Crystal, Space group, Case, Method, Remark, Result
diffusion of the pair of substitutional Sb and a vacancy on Si sites along the (101) twin boundary in MnP-type NiSi, -, -, DFT (PBEsol), not checked against measurements, "migration barrier Em, [010] direction 1.46 eV; migration barrier Em, [-101] direction 1.49 eV; lowest-direction migration energy relative to bulk -0.12 eV; migration barrier in the easiest direction minus the bulk's, plus the segregation energy -0.45 eV"
diffusion of the pair of substitutional Ag and a vacancy on Si sites in bulk C11b MoSi2, -, -, DFT (PBEsol), not checked against measurements, migration energy 0.80 eV
hexagonal Hf, No. 194, "antimony diffusion by exchange with a vacancy, replacing hafnium, with a hafnium-site vacancy as its partner", r2SCAN meta-GGA, not checked against measurements, "migration energy in the (001) plane 1.04 eV; upper limit on the migration energy for diffusion in all three dimensions 1.30 eV; highest transition-state energy among the impurity hops, referenced to the ground-state impurity–vacancy complex 0.95 eV; Eb(solute–vacancy), with Eb > 0 for attraction 0.31 eV"
cubic Al, No. 225, "iridium diffusion by exchange with a vacancy, replacing aluminum, with an aluminum-site vacancy as its partner", RPBE on r²SCAN geometries, not checked against measurements, "migration energy for three-dimensional diffusion 1.44 eV; highest transition-state energy among the impurity hops, referenced to the ground-state impurity–vacancy complex 1.44 eV; Eb(solute–vacancy), with Eb > 0 for attraction 0.03 eV"
hexagonal NbSi2, No. 180, "copper diffusion by exchange with a vacancy, replacing niobium, with a niobium-site vacancy as its partner", optB86b-vdW on r²SCAN geometries, not checked against measurements; an upper bound; activation energies built on it missed their lab check, "migration energy for three-dimensional diffusion 4.29 eV; highest transition-state energy among the impurity hops, referenced to the ground-state impurity–vacancy complex 3.97 eV"
diffusion of the N self-interstitial along the (10-13) twin boundary in WC-type TaN, -, -, RPBE, not checked against measurements, "migration barrier Em, [1-210] direction 1.13 eV; migration barrier Em, [30-3-2] direction 4.09 eV; lowest-direction migration energy relative to bulk -1.29 eV; migration barrier in the easiest direction minus the bulk's, plus the segregation energy -5.38 eV"
ScAl, Pm-3m, "Cr migration by the vacancy mechanism, on Sc's site, paired with a vacancy of Sc", r2SCAN meta-GGA, "not checked against measurements; the whole cell distorts, so it may depend on the cell's size; an upper bound; activation energies built on it missed their lab check", "migration energy for three-dimensional diffusion 1.64 eV; highest transition-state energy among the impurity hops, referenced to the ground-state impurity–vacancy complex 1.49 eV"
diffusion of the Al self-interstitial along the (01-12) twin boundary in corundum Al2O3, -, charge +3, r2SCAN meta-GGA, this method missed its lab check; no finite-size charge correction, "migration barrier Em, [2-1-10] direction 2.79 eV; migration barrier Em, [01-1-1] direction 2.20 eV; lowest-direction migration energy relative to bulk 0.79 eV"
hexagonal MoC, No. 187, Mn_i migration, r2SCAN meta-GGA, not checked against measurements, "migration energy in the (001) plane 1.68 eV; upper limit on the migration energy for diffusion in all three dimensions 3.29 eV; solution energy at the highest saddle point, relative to bulk Mn 7.77 eV"
cubic AuAl2, No. 225, "silver diffusion by exchange with a vacancy, replacing aluminum, with an aluminum-site vacancy as its partner", RPBE on r²SCAN geometries, not checked against measurements; activation energies built on it missed their lab check, "migration energy for three-dimensional diffusion 0.87 eV; highest transition-state energy among the impurity hops, referenced to the ground-state impurity–vacancy complex 0.66 eV"
sinoite (Si2N2O), -, "C_i migration, path: the lowest for long-range travel, charge 0", DFT (PBEsol), not checked against measurements, migration barrier 3.43 eV
trigonal W2C, No. 162, Ge_i migration, optB86b-vdW on r²SCAN geometries, not checked against measurements, "migration energy in the (001) plane 0.85 eV; migration energy for three-dimensional diffusion 2.39 eV; solution energy at the highest saddle point, relative to bulk Ge 5.78 eV"